{"compound": "Cu₄Re₆Te₃S₈", "space_group": "R3̄c", "method": "r2SCAN meta-GGA", "net magnetization [μB per atom]": 0.0}
{"compound": "SnGeSiO₆(112̄2) surface", "space_group": "P312", "method": "r2SCAN meta-GGA", "specific surface energy [J/m²]": 1.7}
{"compound": "BiAuO₃", "space_group": "Pbcm", "method": "r2SCAN meta-GGA", "clamped-ion permittivity ε_∞ computed with the r2SCAN functional": 7.01}
{"compound": "Be₇SiN₆", "space_group": "P3̄m1", "method": "r2SCAN meta-GGA", "volume [Å3/atom]": 7}